Calculated properties

| formula | system | method | remark | transition level above valence band of Si0.75Ge0.25 (+2/+1) [eV] |
|---|---|---|---|---|
| O vacancy with added 2 H near the interface of SiO2 on Si0.75Ge0.25(110) strained to Si | within non-crystalline SiO<sub>2</sub>, 0.3 Å from interface no. 1 | TASK | one site in one model; a metastable level in HSE06; the passivant doesn't stay bonded at the defect; the same calculation in HSE06 missed its lab check | 0.32 |